crystal & symmetry & system & theory & DOS within ~0.2 eV of E$_F$ [states/eV per atom] \\
\hline
IrRhO$_4$(100) surface & Cmmm, no. 65 & 6.4 Å thick film & r²SCAN & 0.806 \\
rocksalt cadmium selenide(001) surface & - & 8.5 Å thick film & GGA-PBEsol & 0.182 \\
AlAg(11-20) surface & R-3m, no. 166 & 8.9 Å thick film & GGA-PBE & 0.417 \\
NbWCN & P3m1 & (11-20) surface, 7.3 Å film & r2SCAN+SOC & 0.506 \\